Simulation summary

[PBE] rhombohedral Hf2ZrNb2N5 (space group R3m) (remark: doubtful: it includes the strain energy of another functional's geometry): ΔEf = -1.4 eV per atom
[PBEsol] tetragonal Ti2Ta2Co5Ni (space group P4mm): ΔEf = -0.2 eV per atom
[PBEsol] In4AlGaTe6, 2D slab: ΔEf = -0.3 eV per atom
[MACE-MPA-0 (machine-learned potential)] monoclinic Ru2CoNiSi8 (space group C2/m): ΔEf = -0.4 eV per atom
[PBEsol] Zn3P2 (space group Pn-3m): ΔEf = 0.0 eV per atom; vs experimental value: Zn3P2 (P42/nmc): formation enthalpy -165.3 kJ/mol (298 K)
[LAK] rhombohedral ZrMoCSi (space group R3m) (remark: doubtful: it includes the strain energy of another functional's geometry): ΔEf = -0.3 eV per atom
[rev-vdW-DF2] trigonal WMoN2 (space group P3m1) (remark: doubtful: it includes the strain energy of another functional's geometry): ΔEf = -0.5 eV per atom
[PBE] H-lanthanum borate: ΔEf = -3.1 eV per atom
[PBE] IrPtCu6 (space group P-6m2): ΔEf = 0.0 eV per atom
[r2SCAN] orthorhombic WVN2 (space group Pmm2): ΔEf = -0.8 eV per atom
[rSCAN] tetragonal Hf4Sn2SiGeO16 (space group P-4m2) (remark: doubtful: it includes the strain energy of another functional's geometry): ΔEf = -2.8 eV per atom
[vdW-DF2] orthorhombic WAg (space group Cmmm): ΔEf = 0.7 eV per atom